Within r2SCAN+rVV10, HNMe2 adsorbed on bare rutile SnO2(110) (coverage 0.78 per nm², intact) is found to have a shortest interfacial N-Sn bond, adsorbate N to substrate Sn of 2.24 angstrom, a shortest N-H···O hydrogen bond length, from adsorbate H to acceptor O of 1.91 angstrom, a largest Δr(C–N) upon adsorption of 0.027 angstrom, a largest Δr(N–H) upon adsorption of 0.027 angstrom and a largest Δr(C–H) upon adsorption of -0.014 angstrom.